Calculated properties

According to r2SCAN, BaZnIn (No. 12) has a volume per atom of 30 Å³ per atom. At the r2SCAN+rVV10 level, PrH2I (No. 166) shows a volume per atom of 20 Å³ per atom. According to HSE06+D3, CuTiPS5 (No. 2) has a volume per atom of 20 Å³ per atom. According to r2SCAN, AgMg2AlS4 (No. 121) has a volume per atom of 22 Å³ per atom. At the r2SCAN level, CaSc7Hf16N16 (No. 69) shows a volume per atom of 14 Å³ per atom. At the r2SCAN+rVV10 level, Ag(SeO3)Cl (No. 2) shows a volume per atom of 17 Å³ per atom. According to r2SCAN, YFe5Al7 (No. 44) has a volume per atom of 14 Å³ per atom. At the r2SCAN level, Bi3AsTe6 (No. 6) shows a volume per atom of 35 Å³ per atom. At the r2SCAN level, ReFe15P64 (No. 5) shows a volume per atom of 14 Å³ per atom. At the r2SCAN level, Ba4ThO6 (No. 167) shows a volume per atom of 20 Å³ per atom. At the r2SCAN+rVV10 level, spinel cadmium gallate shows a volume per atom of 11 Å³ per atom. At the r2SCAN level, Ru3Pt (Pm-3m) shows a volume per atom of 14 Å³ per atom.